Computed values

When the reaction O-Ti(C5H5)(NMe2)2* + H2O → O-Ti(C5H5)(NMe2)(OH)* + HNMe2 (co-reactant's ligand exchange; following O-H* + TiCp(NMe2)3 → O-Ti(C5H5)(NMe2)2* + HNMe2; the grafted Ti is bonded to one O of the surface) on α-cristobalite SiO2(101) at a hydroxyl coverage of 4.9 nm⁻² (one OH per silanol Si) (simulation box cross-sectional area: 1.63 nm2) is calculated with HSE06-D3(BJ)//r2SCAN+rVV10, the calculated gap between the highest occupied and lowest unoccupied levels of the unreacted thin slab (surface states included) is 4.35 eV, the highest occupied level of the slab relative to the vacuum level before the reaction is -5.98 eV, the vacuum-referenced LUMO level of the slab prior to the reaction is -1.63 eV, the calculated HOMO–LUMO gap of the thin slab at the TS (including surface states) is 3.40 eV, the calculated gap between the highest occupied and lowest unoccupied levels of the reacted thin slab (surface states included, any gaseous product removed) is 4.07 eV and the post-reaction HOMO level of the slab relative to E_vac (any gaseous by-product removed) is -5.98 eV.